Computed values

| compound | space group | case | theory | result |
|---|---|---|---|---|
| TaNb5C6 | P-6 | (0001)-plane biaxial strain: +2%, cell clamped out of plane | SevenNet-0 (machine-learned potential) | energy relative to the unstrained structure 18.16 meV/atom; average in-plane stress (tensile positive) 11.32 GPa |
| HfZrO4 | P-4m2 | +2% [110] uniaxial strain | PET-OMat-S+D3(BJ) (machine-learned potential) | energy relative to the unstrained structure 5.805 meV/atom; uniaxial stress (+ tensile, − compressive) 8.320 GPa |
| In4Al2P3Sb3 | Cm | biaxial ε∥ = -1.5%, (001) plane | DFT (PBEsol) | energy relative to the unstrained structure 4.462 meV/atom; average in-plane stress (tensile positive) -1.729 GPa |
| BaLaBiCl8 | C2 | ε = +2% along [010], all other strain components zero | PET-OMat-S+D3(BJ) (machine-learned potential) | energy relative to the unstrained structure 2.502 meV/atom; uniaxial stress (+ tensile, − compressive) 1.497 GPa |
| Li3AsO4 | Pmn2_1 | +2.4% [001] uniaxial strain | PET-OMAD-S (machine-learned potential) | energy relative to the unstrained structure 2.110 meV/atom; uniaxial stress (+ tensile, − compressive) 2.621 GPa |
| PdSe2O5 | C2/c | biaxial ε∥ = -1%, (010) plane | DFT-LDA | energy relative to the unstrained structure 0.691 meV/atom; average in-plane stress (tensile positive) -0.964 GPa |
| zinc-blende CdS | F-43m | ε = +3% along [001], all other strain components zero | Stillinger-Weber (force field) | energy relative to the unstrained structure 7.302 meV/atom; uniaxial stress (+ tensile, − compressive) 3.091 GPa |
| Zn4SeTe3 | R3m | -1.5% [0001] uniaxial strain | Stillinger-Weber (force field) | energy relative to the unstrained structure 1.474 meV/atom; uniaxial stress (+ tensile, − compressive) -1.139 GPa |